First-principles data

MoSiC2 in P3m1, #156 by r2SCAN (remark: without LO-TO splitting) → highest optical phonon frequency at Γ 805 cm⁻¹
Mg4GeSiO8 in P3m1, #156 by rigid-ion Morse (force field) (remark: without LO-TO splitting) → highest optical phonon frequency at Γ 887 cm⁻¹
SnSiO4 in Cmmm, #65, (001) biaxial strain, ε∥ = +3%, ε⊥ = 0 by CHGNet 0.3.0 (machine-learned potential) (remark: without LO-TO splitting) → highest optical phonon frequency at Γ 787 cm⁻¹
AlInGa2O6 in R3 by MACE-MPA-0 (machine-learned potential) (remark: without LO-TO splitting) → highest optical phonon frequency at Γ 647 cm⁻¹